First-principles data

compound; space group; system; theory; remark; result
PdNi4Cu4; I4/mmm; -; HISS; -; magnetic moment 0.44 μB per atom
Ag5Cu (110); P4/mmm; 8.1 Å thick film; HISS; doubtful: it includes the strain energy of another functional's geometry; surface energy 0.91 J m-2
SnGe14Si; P3m1; -; r²SCAN; -; "lattice parameter along the a axis 4.036 Å; cell length c 26.51 Å"
Sr7H12Br2; P-6; neutral bromine vacancy (V_Br) (15-fold site), supercell of 63 atoms; r²SCAN+D3(BJ)-ATM; -; "M_tot per cell 1 μ_B; highest spin moment of any atom 0.014 μ_B"
ScFeC2; P4/nmm; (100) surface, 9.9 Å film; LDA; doubtful: it includes the strain energy of another functional's geometry; surface energy 2.54 J m-2
Ca4PdAg; P4/mcc; platinum incorporated on the palladium sublattice (Pt_Pd), 1 of 4 replaced; HSE06; -; density of states within about 0.4 eV of the Fermi energy 0.558 states/eV per atom
K2TeBr4I2; C2/m; (001) surface, 12.9 Å film; HSE06; -; "mean NN distance 2.912 Å; slab thickness between the outermost nuclei 11.14 Å; minimum atomic pair distance r_min 2.709 Å"
Pb4SnSSe4; I4/m; -; r²SCAN; -; ΔHf -0.62 eV atom⁻¹